We ran r²SCAN+rVV10 on delta-CaO3Te and found that its bulk modulus B_0 is 30 GPa.
When the AlGe2Sr3 (100) surface (C2/m) is calculated with DFT (r2SCAN), the work function φ is 2.2 eV.
When the PdSn6Sr2 (111) surface (Cmce) is calculated with DFT-PBEsol, the work function φ is 3.7 eV.
When ThAsS (P4/nmm) is calculated with r²SCAN+rVV10, the bulk modulus B_0 is 108 GPa.
We ran r²SCAN+rVV10 on Bi4Pt3S2 (P31m) and found that its heat of formation is -0.2 eV/atom.
We ran hybrid DFT (HSE06) on Sr3CaHf4O12 (Pm) and found that its heat of formation is -3.5 eV/atom.
We ran r²SCAN+U on O6SbTaTi (Cc) and found that its crystal density is 6.68 g/cm3 and its formation energy with respect to competing phases is 9 meV per atom.
We ran DFT (r2SCAN) on Co6GeB2 (Immm) and found that its mean atomic volume is 10 Å³ per atom.